r2SCAN gives Ta2Sc3N3O4 (I-4m2, #119) a density of 6.752 g/cm³, an average nearest-neighbor distance of 2.026 Å, a cell parameter a of 3.943 Å, a c-axis lattice parameter of 19.07 Å and a mean radius of the first coordination shell around the scandium site of 2.683 Å.
SevenNet-0 (machine-learned potential) predicts that Sn2Zr3Ca3C2 (P-4m2, #115) has an average volume per atom of 21.0 A^3/atom.
PBEsol predicts that GeSi2C3 (P63mc, #186) has a calculated electronic band gap of 1.83 eV.
r2SCAN+rVV10 gives NbTi3C4 (Pmmm) (remark: doubtful: the k-mesh, or the interpolation on it, may be too coarse) a density of states within about 0.2 eV of the Fermi energy of 0.219 states/eV per atom.